DFT results

r²SCAN run on LaYGaAl [F-43m] finished: mean Bader charge (La) = 1.08 e, mean Bader charge (Y) = 1.44 e, mean Bader charge (Ga) = -1.27 e, mean Bader charge (Al) = -1.25 e
r²SCAN run on La12Ru2Pt5 [C2/m] finished: mean Bader charge (La) = 1.18 e, mean Bader charge (Ru) = -1.71 e, mean Bader charge (Pt) = -2.14 e
r²SCAN+rVV10 run on Ba3LaS4 [P2/c] finished: mean Bader charge (Ba) = 1.37 e, mean Bader charge (La) = 1.82 e, mean Bader charge (S) = -1.48 e
r²SCAN run on hexagonal lanthanum tin telluride (La10Sn3Te3) [#189] finished: mean Bader charge (La) = 1.03 e, mean Bader charge (Sn) = -1.90 e, mean Bader charge (Te) = -1.51 e
r²SCAN run on orthorhombic zirconium iron germanide (ZrFe4Ge2) [#58] finished: mean Bader charge (Zr) = 1.60 e, mean Bader charge (Fe) = 0.04 e, mean Bader charge (Ge) = -0.88 e
r²SCAN run on monoclinic SrSi(AsO4)2 [#12] finished: mean Bader charge (Sr) = 1.72 e, mean Bader charge (Si) = 3.36 e, mean Bader charge (As) = 2.87 e, mean Bader charge (O) = -1.35 e
r²SCAN run on monoclinic intermetallic Au2ZnAl [#12] finished: mean Bader charge (Au) = -1.20 e, mean Bader charge (Zn) = 0.59 e, mean Bader charge (Al) = 1.82 e
r²SCAN+rVV10 run on hexagonal indium(III) formate [#173] finished: mean Bader charge (In) = 2.06 e, mean Bader charge (H) = 0.14 e, mean Bader charge (C) = 1.69 e, mean Bader charge (O) = -1.26 e
r²SCAN run on tetragonal YIrSbO [#129] finished: mean Bader charge (Y) = 2.12 e, mean Bader charge (Ir) = -0.74 e, mean Bader charge (Sb) = 0.08 e, mean Bader charge (O) = -1.45 e
r²SCAN run on trigonal Ag5MgSbO6 [#163] finished: mean Bader charge (Ag) = 0.53 e, mean Bader charge (Mg) = 1.77 e, mean Bader charge (Sb) = 2.99 e, mean Bader charge (O) = -1.23 e
r²SCAN run on BeCdSn2P4 [I-4] finished: mean Bader charge (Be) = 1.61 e, mean Bader charge (Cd) = 0.60 e, mean Bader charge (Sn) = 1.03 e, mean Bader charge (P) = -1.07 e
r²SCAN+rVV10 run on trigonal yttrium gold antimonide (YAuSb) [#156] finished: mean Bader charge (Y) = 1.77 e, mean Bader charge (Au) = -1.23 e, mean Bader charge (Sb) = -0.53 e